Q: What does HISS give for the (11-20) surface of NaFeO6I in P312 (5.0 Å film)?
A: The CBM depth below vacuum is 5.0 eV.

Q: What does HSE give for the (110) surface of ZnGeN2 in I-42d (6.4 Å film)?
A: The CBM depth below vacuum is 3.8 eV.

Q: What does TASK give for a 2D slab of Hf2TiS5Se?
A: The CBM depth below vacuum is 5.4 eV.

Task: estimate the LAK result for a (1 1 0)-oriented monoclinic KHfO3 surface in C2/c (film 7.7 angstroms in thickness).
Answer: CBM depth below vacuum 0.9 eV